1. anatase TiO2 (I41/amd), vanadium (V, which isn't a vacancy) on Ti's site, net spin 1 μB at charge 0 and 2 μB at charge -1: r2SCAN + one-dimensional multiphonon theory with HSE06 coupling (remark: the host also self-traps holes; from an extrapolated curve; other routes probably dominate; depends on where the coupling is taken; such values missed their lab check badly, and real capture can be far faster) direct NMP hole capture cross section, 300 K, charge state -1 2.4e-23 cm²
2. monoclinic HfO2 (P21/c), Ti on Hf's site next to a vacancy of O, on the O site with 3 Hf neighbours at a mean 2.08 Å, net spin 0 μB at charge +2 and 1 μB at charge +1: HISS + one-dimensional multiphonon theory with HSE06 coupling (remark: from an extrapolated curve; other routes probably dominate; such values missed their lab check badly, and real capture can be far faster) σ_n (direct multiphonon, 300 K, q = +2) 3e-21 cm²
3. β-trisilicon tetranitride (P6_3/m, no. 176), Si–B complex (SiN–BSi), N site type: 3 × Si at mean 1.74 Å, spin polarization 1 μB at q = -1 and 0 μB at q = -2, metastable minimum used for q = -1: r2SCAN + one-dimensional multiphonon theory with HSE06 coupling (remark: one charge is never the lowest (negative U); the same atoms are lower as another defect; such values missed their lab check badly, and real capture can be far faster) σ_n (direct multiphonon, 300 K, q = -1) 2.2e-21 cm²
4. 4H-carborundum, Sc–As complex (ScSi–AsSi), hk configuration on Si sites, total magnetic moment 1 μ_B for q = +1 and 0 μ_B for q = 0: DD-r2SCAN + one-dimensional multiphonon theory with HSE06 coupling (remark: such values missed their lab check badly, and real capture can be far faster) direct NMP hole capture cross section, 300 K, charge state 0 2.3e-14 cm²
5. wurtzite AlN (P63mc), Fe on Al's site, net spin 4 μB at charge +1 and 5 μB at charge 0: DD-r2SCAN + one-dimensional multiphonon theory with HSE06 coupling (remark: from an extrapolated curve; near or past the s-wave limit, so it only shows fast capture; such values missed their lab check badly, and real capture can be far faster) direct NMP hole capture cross section, 300 K, charge state 0 3.5e-14 cm²